Simulation summary

formula	space group	system	functional	remark	result
non-crystalline WO3	-	one Ar atom	r²SCAN on r²SCAN+rVV10 geometries	not checked against measurements; a learned potential made the glass; its cells are open ones, with large voids; in some cells counted from a lower form of the glass	E(host + gas) − E(host) − E(free gas) at the most stable site (median of 3 cells) -0.08 eV
RhCl(PF3)2* → Rh(PF3)2* + Cl* on Rh(111) already carrying 23.5 × 10¹⁴ B adatoms/cm²	-	periodic surface cell of 1.57 square nanometres	optB88-vdW//rev-vdW-DF2	the same calculation in rev-vdW-DF2 missed its lab check on clean surfaces' barriers; the surface itself rearranges; a bond is so stretched that an adsorbate may be little more than its pieces; the layer rearranges into a higher form than its reference, and a lower one may exist; it may split as it lands; the layer has a lower arrangement that the search missed; the search may have missed a lower arrangement of the layer; no saddle, and the path may rise further	energy barrier of the proposed pathway from the adsorbed reactant 0.16 eV
α-cristobalite SiO2(101) surface with 4.9 single silanol groups per nm²	-	band of the torsion of OH bonded to Si (one mode per cell) at the reacting site before the step O-Mo(NMe2)3* → O-MoH(NMe2)2* + MeN=CH2 (earlier: Mo(NMe2)4 binds at O-H and loses NMe2 as HNMe2), slab model with a cell area of 1.6 nm²	r²SCAN+rVV10	-	contribution of the assigned motion to the band 79 %
AlSb (F-43m) with C on 6.25% of the Al sites (1.1×10²¹ cm⁻³)	-	periodic array of neutral dopants, at the undoped r2SCAN+rVV10 lattice, no spin-orbit coupling	r²SCAN	not checked against measurements	mag. moment/dopant 0.43 Bohr magnetons; local magnetization on C 0.05 Bohr magnetons; magnetic moment μ_NN on the neighbors of C 0.13 Bohr magnetons
CHF3/GaN(10-10), clean surface	-	coverage 1.01 × 10¹⁴ cm⁻², molecular state	r²SCAN+rVV10	-	shortest adsorbate-surface F(ads)···Ga(surf) contact (non-bonded) 2.51 Å; maximum adsorption-induced C–F bond length change 0.025 Å; maximum adsorption-induced C–H bond length change -0.001 Å
Al3Ru2	I4/mmm, tetragonal	Ir_Al defect, lowest-energy inequivalent site	PBEsol on r²SCAN geometries	not checked against measurements	solution energy of Ir relative to bulk Ir and bulk Al 1.96 eV
gaseous Si(NMe2)3(NEtMe)	-	name: tris(dimethylamino)(ethylmethylamino)silane	binary-encounter-Bethe (BEB) theory on G0W0 levels//ωB97X-D3(BJ)	not checked against measurements	electron-impact total ionization cross section (TICS) at 50 eV 39.2 Å²; electron-impact total ionization cross section (TICS) at 70 eV 41.3 Å²; electron-impact total ionization cross section (TICS) at 100 eV 40.0 Å²; electron-impact total ionization cross section (TICS) at 200 eV 31.5 Å²; electron-impact total ionization cross section (TICS) at 500 eV 18.3 Å²; electron-impact total ionization cross section (TICS) at 1000 eV 11.1 Å²
Mo(CH3NCH2) on Si-precovered (17.7 nm⁻²), Si-terminated Mo3Si(110)	-	periodic surface cell of 1.35 square nanometres	RPBE//rev-vdW-DF2	the same calculation in rev-vdW-DF2 missed its lab check on clean surfaces; the surface itself rearranges; the search may have missed a lower arrangement of the layer	formation energy w.r.t. Mo(s) + CH4(g) + NH3(g) + H2(g) 2.53 eV; coverage-induced change in adsorption energy from the clean surface (positive if weaker) -0.62 eV
CpIr(COD)/O2/H2 thermal ALD process for Ir on Ir(111)	-	doses: 10 Pa for 2 s then 100 Pa for 10 s then 100 Pa for 10 s, with 5 s purges, cod: 1,5-cyclooctadiene	a mean-field microkinetic model on rev-vdW-DF2 (worse than guessing on published processes)	this model missed its lab check; the model has no sink for the precursor's carbon, so any that stays limits growth; no sign that the precursor is stable; rests on which adsorbates are assumed to crowd each other; the precursor may go on decomposing, so the real window may end far lower; the film may be impure; near this end, the outcome rests on a by-product's vapour pressure, which is very unsure; near this end, etching may be this functional's error	ALD window upper limit (scan range 50–400 °C) 350 °C
a free-standing (001) film of 2 cation layers cut from tetragonal (P42/nmc) ZrO2	-	indexed on a 3.6 × 3.6 × 5.2 Å cell, with 2 H2O taken up on each face per 26 Å² cell	LDA on r²SCAN+rVV10 geometries	not checked against measurements; it may have no barrier to the lower form; only metastable	excess energy over the bulk monoclinic (P21/c) polymorph and free H2O molecules at 0 K -340.9 meV per cation
the reaction NiCp(NO)* → Ni(cyclo[CCHCHCHCH])(NO)* + H* on Al/Ni-terminated NiAl(110) precovered with 4.3 C2H5 per nm²	-	0.94 nm² cell	optB88-vdW//rev-vdW-DF2	the same calculation in rev-vdW-DF2 missed its lab check on clean surfaces' barriers; the layer rearranges into a higher form than its reference, and a lower one may exist; the barrier may be too high, as the path starts above the reactants' lowest state	barrier height from the adsorbed reactant to the transition state 1.93 eV
Ni	Fm-3m, cubic	freestanding 0.2-nm-thick (111)-oriented thin film, conduction along [10-1] at 300 K, thickness of 1 atomic plane	PBEsol	not checked against measurements	Sharvin conductance per width G_Sh/W at a Fermi-level offset of -0.2 eV 7.91 G₀/nm; Sharvin conductance per width G_Sh/W at a Fermi-level offset of -0.1 eV 7.27 G₀/nm; Sharvin conductance per width G_Sh/W at a Fermi-level offset of +0.1 eV 6.91 G₀/nm; Sharvin conductance per width G_Sh/W at a Fermi-level offset of +0.2 eV 6.26 G₀/nm
the transition state of the gas-phase protolysis SiF(NH2)3 + NH3 → Si(NH2)4 + HF	-	singlet path	ωB97X-D3(BJ)	-	magnitude of the imaginary wavenumber 337 cm^-1; Hirshfeld group charge Q of the atoms originating from the first reactant -0.25 e
tetragonal TiSrO3	-	Mo_Ti defect, charge +1, spin 1/2, about C1 symmetry, nucleus: O with 1 Mo at 1.89 Å, 1 Ti at 2.10 Å and 2 Sr at 2.72 to 2.73 Å, 1.89 Å from the atom with the most spin	HSE06	some of the distortion may be the host's own	smallest-magnitude principal value of the ¹⁷O hyperfine tensor -0.17 MHz; oxygen-17 hyperfine interaction tensor eigenvalue with the middle absolute value 4.15 MHz; largest-magnitude principal value of the ¹⁷O hyperfine tensor 4.25 MHz; core-polarisation term of the isotropic ¹⁷O HFCC -3.00 MHz
threefold-coordinated N with a dangling bond (bonded to three Ga) near the Al2SiO5/GaN(0001) interface	-	1.1 Å into the GaN from interface 2, the N face, (000-1), of GaN against Al2SiO5, total charge 0, reaction: N-H + H′2 → N-H′ + HH′	HSE06	one path at one site in one model; not checked against measurements	forward barrier height 1.57 eV; activation energy for the reverse reaction, E_a,r 1.57 eV; reaction energy, ΔE 0.00 eV
the reaction Pt(CH3)3Cp(g) → Pt(s) + 4 C2H2(g) + 3 H2(g)	-	-	CCSD(T) with measured sublimation enthalpies	-	ΔH(298 K) of reaction 7.17 eV
H-terminated Ge(111) (one H per surface Ge atom)	-	etch step (*Ge)GeBr3 + H2O(g) → *GeH + GeBr3(OH)(g) (H2O breaking the last Ge-Ge back bond), lateral cell size: 1.25 nm²	transition-state theory on RPBE//r²SCAN+rVV10	r2SCAN+rVV10 missed its lab check on barriers; a barrierless path may exist; a lower path may exist	base-10 logarithm of the reaction rate in s⁻¹ per unoccupied site, starting from the gaseous reactant at 1 Torr and 25 °C -29.1; base-10 logarithm of the reaction rate in s⁻¹ per unoccupied site, starting from the gaseous reactant at 1 Torr and 250 °C -15.6; base-10 logarithm of the reaction rate in s⁻¹ per unoccupied site, starting from the gaseous reactant at 1 Torr and 600 °C -8.3
polar orthorhombic (Pca21) HfO2 with Ca on 6.25% of the cation sites and compensating vacancies on 3.12% of the O sites	-	(001) film at +2% biaxial strain, one quasi-random Hf30Ca2O62 cell, uniform polarization reversal with the polar and spacer layers swapping roles	PBEsol	not checked against measurements	switching barrier E_b 31.8 meV per formula unit; relative energy of the reversed state (initial state = 0, dopants not redistributed) 31.2 meV per formula unit; switched charge density along c divided by two (P_s) 38.9 μC/cm²
Si(100)-(2×1), with one H on each dimer atom	-	reaction Si-H* + CoCp2 → Si-C5H5* + CoH(C5H5) (ligand's swap with surface hydrogen), 1.18 nm² cell	HSE06-D3(BJ)//r²SCAN+rVV10 with a ωB97M-V cluster correction	not checked against measurements	energy of adsorption before reaction, with negative values for bound states -0.57 eV; ΔE_rxn from the separated reactants to the adsorbed products, prior to desorption 0.65 eV
ZB InP	-	C_i migration, path: the lowest for long-range travel, charge 0	r²SCAN	a change of spin could lower the barrier; this method missed its lab check	migration energy E_m at ΔV/V_0 = -1.5% (hydrostatic) 1.255 eV; migration energy E_m at ΔV/V_0 = +1.5% (hydrostatic) 1.274 eV; migration energy at -2% biaxial strain in the (001) plane for the most favorable orientation 1.262 eV; migration energy at +2% biaxial strain in the (001) plane for the most favorable orientation 1.267 eV; activation energy for migration in the most favorable orientation, uniaxially stressed along [110] to -1% strain 1.285 eV; activation energy for migration in the most favorable orientation, uniaxially stressed along [110] to +1% strain 1.239 eV
(CH3)2NNH2(a) → N(CH3)2(a) + NH2(a) on iodine-precovered molybdenum (110) at 5.3 I nm⁻²	-	periodic surface cell of 1.12 square nanometres	optB88-vdW//rev-vdW-DF2	the same calculation in rev-vdW-DF2 missed its lab check on clean surfaces' barriers; the barrier may be too high, as the path starts above the reactants' lowest state; the layer rearranges into a higher form than its reference, and a lower one may exist; any barrier to entering the layer is left out	saddle-point energy with respect to the gaseous reactant -0.25 eV
amorphous In-Ga-Zn oxide (In:Ga:Zn = 3:2:1)	-	O atom (neighbours Ga at 1.82 Å (which has 4 O), In at 2.11 Å (5 O), In at 2.12 Å (6 O); 2.75 Å from the defect) at an O vacancy (charge +2; the missing O was bonded to 1 In and 2 Ga; nearest metals In at 2.2 Å, Ga at 2.4 Å, Ga at 3.2 Å, In at 3.7 Å and Ga at 3.8 Å), 1 eV broadening, energy scale calibrated to ZnO's measured peak	r²SCAN with a full core hole	not checked against measurements; a learned potential made the glass	O K-edge absorption cross section at the 1st of 4 peaks 1.25 Mb; O K-edge absorption cross section at the 2nd of 4 peaks 0.87 Mb; O K-edge NEXAFS cross section at the 3rd of 4 maxima 0.61 Mb; oxygen K-edge X-ray absorption cross section at peak 4 of 4 0.40 Mb
ZnGaInO4	P2/m, monoclinic	(Mg_Zn–F_i) defect complex, cation-ordered structure, total magnetic moment 1 μB for q = 0 and 0 μB for q = -1	HSE06	the same atoms are lower as another defect; such values missed their lab check	ħΩ (charge 0, 0/-1 configuration coordinate) 19 meV; structural relaxation energy of the q = -1 state from the atomic positions of the q = 0 state 1.86 eV; S (q = -1, from the q = 0 geometry) 53; ħΩ (charge -1, 0/-1 configuration coordinate) 32 meV
amorphous GaZnO_x (Ga/Zn = 5/1)	-	O atom (bonded to 2 Ga and 1 Zn; 3.85 Å from the defect) at two interstitial H from a split H2 (charge 0; as one H on metal and a hydroxyl; the metals nearest to either H are Ga at 1.6 Å, Ga at 2.4 Å, Ga at 2.5 Å, Zn at 2.8 Å and Ga at 3.0 Å)	HSE06 on r²SCAN geometries	such values missed their lab check; a learned potential made the glass	oxygen-17 quadrupolar coupling C_Q 5.80 MHz
unsupported ultrathin film of alpha-phase Al2O3 (corundum, R-3c) consisting of 8 cation layers parallel to (01-12)	-	1 O removed from each face of the 24 Å² slab cell with 2 Cl added for each one, indexed using cell edges of 4.8, 4.8 and 13.0 Å	LDA on r²SCAN+rVV10 geometries	not checked against measurements	E_surf (mean of both faces, relative to the crystal and free HCl and H2O at 0 K) 1.44 J m⁻²; E_rel (ref. bulk α corundum R-3c + free HCl + free H2O, T = 0 K) 273.0 meV per cation; reaction energy relative to the bare film per O replaced by 2 Cl, consuming HCl and releasing H2O (negative if favorable) -0.902 eV; unsigned vacuum potential jump ΔV_vac between opposite faces 0.01 eV
C	Fd-3m	Mg on C's site next to N on C's site, charge 0, Cs but nearly C3v symmetry, atom: the defect's N, with 3 C and 1 Mg as neighbours	r²SCAN	-	largest principal self-force constant with all other atoms frozen 48.3 eV/Å²; on-site force constant along the intermediate principal axis (all other atoms fixed) 43.2 eV/Å²; self-force constant along the softest principal axis with the rest of the lattice frozen 41.4 eV/Å²
AlBrI adsorbate on D0₂₃-type ZrAl3(110), Al termination	-	-	rev-vdW-DF2	-	minimum adsorbate–surface Al–Zr distance 2.70 Å; nearest-neighbour distance from adsorbate Al to surface Al 2.94 Å; minimum adsorbate–surface Br–Al distance 2.79 Å; minimum adsorbate–surface I–Al distance 2.98 Å; aluminum–bromine bond length in the adsorbate 2.41 Å; aluminum–iodine bond length in the adsorbate 2.65 Å
reaction Cu(hfac)(vtms)* → Cu(CF3C(O)CC(CF3)O)(vtms)* + H* on Al-terminated θ-CuAl2(001) precovered with 15.9 Al per nm²	-	1.83 nm² cell, hfac: hexafluoroacetylacetonate, vtms: vinyltrimethylsilane, SiC5H12	harmonic transition-state theory on r²SCAN+rVV10//rev-vdW-DF2	the same calculation in rev-vdW-DF2 missed its lab check on clean surfaces' barriers; the barrier may be far too high, as the path may not begin at the reactant's lowest pose; may be too fast, as any rise to the separated fragments isn't counted	log10 of the reactive sticking coefficient at 300 °C 0.0
Ru substituting for Al at the coincidence interface of Al3Sc(111) with Ti-terminated TiN(111)	-	solute coverage 1 atom per 0.87 nm², 1:4 coincidence cell, 0° rotation, TiN strained -3.4% and -3.4%	r²SCAN	this method missed its lab check; an idealized interface, with no sites tried inside the TiN; the conductor would break within itself first	Rice-Wang ΔW_sep per solute, solute retained on the cleaved Al3Sc surface (< 0 embrittling) 0.15 eV; change in work of separation per unit area, solute on the Al3Sc fracture surface 0.03 J m⁻²
bare CoSi2(111), ending in a Si-Co-Si trilayer	-	ordered monolayer of the carboxylic acid C9H18O2 (R-COOH → RCOO* + ½ H2, R = octyl), 4.1 molecules/nm², 2 per cell	optB88-vdW on rev-vdW-DF2 geometries	not checked against measurements	reaction energy per molecule relative to the uncoated surface and gas-phase molecules (negative = favorable) -2.10 eV
Ag	Fm-3m, cubic	La_Ag defect	r²SCAN	-	net Bader charge of lanthanum 1.46 e; magnetic moment on the La atom 0 Bohr magnetons; relaxation volume ΔV_rel 19.0 Å³; shortest La-Ag interatomic distance 3.04 Å
amorphous In-Ga-Zn-O (In:Ga:Zn = 4:1:1)	-	Ga atom (bonded to 4 O; 3.31 Å from the defect) at interstitial H (charge +1; as a hydroxyl; nearest metals In at 2.7 Å, Zn at 2.7 Å, Zn at 2.8 Å, In at 2.8 Å and In at 2.9 Å)	HSE06 on r²SCAN geometries	such values missed their lab check; a learned potential made the glass	⁷¹Ga quadrupole coupling C_Q (eQV_zz/h) 11.3 MHz